Computed values

Sr15Ni16TaO48 (space group P1, No. 1); r²SCAN+U (remark: the magnetic order is undecided); largest site-resolved magnetic moment 0.90 Bohr magnetons; net magnetization 0.01 T; energetic preference for ferromagnetism over the lowest-lying alternative ordering 0.0 meV per magnetic atom
PbTe2(11-22) (space group P-3m1, No. 164); r²SCAN+rVV10 (remark: perhaps lowered by a distortion); surface energy 0.20 J m⁻²